Calculated properties

Crystal	Symmetry	System	Functional	Result
orthorhombic CaNi$_{2}$O$_{4}$	Imma	-	r²SCAN+U	magnetization M 0.0 μB/atom
trigonal SrCo$_{3}$O$_{6}$	P$\bar{3}$1c	-	r²SCAN+U	ΔH$_{f}$ -1.6 eV atom⁻¹
monoclinic Na$_{2}$TlYO$_{4}$	P2/c	-	the learned potential PET-MAD, at its own relaxed structure and not DFT's	relaxed volume (MLIP only) 13.37 Å³/atom; formation energy E$_{f}$ from a purely MLIP-based relaxation -2.131 eV atom⁻¹; MLIP E$_{hull}$ (MLIP-relaxed structure) 18 meV atom⁻¹
rhombohedral CsTaCl$_{6}$	R$\bar{3}$	-	r²SCAN+rVV10	density 3.87 g/cc; energy above the convex hull of competing phases 7 meV atom⁻¹; cohesive energy of the solid 4.04 eV atom⁻¹
tetragonal NbCuAlH	P4/nmm	-	r²SCAN	average volume per atom 11 Å³/atom
Li2CuGaP2	I-42d	-	r²SCAN	magnetization M 0.0 μB/atom
monoclinic NaLiSr$_{2}$F$_{6}$	P2$_{1}$/c	-	HSE06	calculated lowest direct bandgap 9.38 eV
FeCo3B	Cmcm	-	PBE	magnetization M 1.2 μB/atom
hexagonal FeGaRh$_{2}$O$_{6}$	P$\bar{6}$m2	-	r²SCAN+U	calculated lowest direct bandgap 1.15 eV
orthorhombic NaCuTiSe$_{3}$	Cmcm	-	r²SCAN	ΔH$_{f}$ -1.1 eV atom⁻¹
PbPtF6	R-3	-	r²SCAN+rVV10	shear modulus μ 31 GPa; elastic modulus 79 GPa
trigonal MgBeH$_{4}$	P3$_{1}$21	-	the learned potential PET-MAD, at its own relaxed structure and not DFT's	atomic volume predicted by a machine-learning interatomic potential 9.17 Å³/atom; formation energy calculated with a machine-learned force field (MLFF) -0.143 eV atom⁻¹; energy relative to competing phases (MLIP) 38 meV atom⁻¹
NiCrO3	R3c	-	r²SCAN+U	average volume per atom 9 Å³/atom
tetragonal BaRuSbF	P4/mmm	-	r²SCAN	bulk modulus K 64 GPa
orthorhombic LaGdO$_{3}$	Pnma	-	r²SCAN	site magnetic moment (max.) 6.84 μB; μ$_{0M}$ 0.00 T; energy of the lowest non-ferromagnetic order relative to the ferromagnetic state -1 meV per magnetic atom
orthorhombic RbSnBr$_{3}$	Cmcm	-	HSE06	calculated band gap 2.6 eV
triclinic NaCuMn$_{2}$F$_{8}$	P$\bar{1}$	-	r²SCAN	magnetization M 0.7 μB/atom
trigonal NiCoTe$_{2}$	P$\bar{3}$m1	double counting: fixed, kelvin: 600	PBEsol+DMFT at 600 K with a fixed double counting	smaller of the magnetic-ion shares of the valence and conduction band edge states in DMFT, taken as 0 when no gap exists or a wide band sets it 0.0 %
monoclinic RbScF$_{4}$	P2$_{1}$/m	-	r²SCAN+rVV10	density 3.33 g/cc; cohesive energy of the solid 5.35 eV atom⁻¹
tetragonal EuCo$_{2}$P$_{2}$	I4/mmm	-	r²SCAN	shear modulus μ 49 GPa
orthorhombic Rb$_{2}$K$_{5}$Br$_{7}$	Immm	-	r²SCAN	average volume per atom 40 Å³/atom
rhombohedral PdIrF$_{6}$	R$\bar{3}$	-	r²SCAN	ΔH$_{f}$ -1.6 eV atom⁻¹
V5As3	Pnma	no spin	r²SCAN+rVV10	average volume per atom 14 Å³/atom
NaSr5Si2Bi	Imm2	-	r²SCAN	magnetization M 0.0 μB/atom
monoclinic Na$_{2}$HfS$_{3}$	C2/m	-	r²SCAN+rVV10	reaction energy for loss of sulfur as a solid 3.06 eV atom⁻¹; relative mass loss Δm/m$_{0}$ for the first S removal step 10.0 %
cubic Li$_{2}$MgSn	F$\bar{4}$3m	-	HSE06	calculated band gap 0.1 eV
orthorhombic SrIF	Pnma	-	HSEsol	magnetization M 0.0 μB/atom
Ba2YBiO6	R-3	-	G0W0 with spin-orbit coupling	calculated band gap 4.3 eV
orthorhombic FeSc$_{2}$AlO$_{6}$	Pmn2$_{1}$	-	r²SCAN+U	site magnetic moment (max.) 3.80 μB; μ$_{0M}$ 0.00 T; energy of the lowest non-ferromagnetic order relative to the ferromagnetic state -211 meV per magnetic atom
trigonal Sr(OH)$_{2}$	P$\bar{3}$m1	-	HSE06	calculated band gap 5.6 eV
monoclinic KLiCdS$_{2}$	P2/m	-	r²SCAN+rVV10	average volume per atom 23 Å³/atom
NaLiB2O4	R3	-	r²SCAN+rVV10	density 2.51 g/cc; energy above the convex hull of competing phases 57 meV atom⁻¹; cohesive energy of the solid 5.82 eV atom⁻¹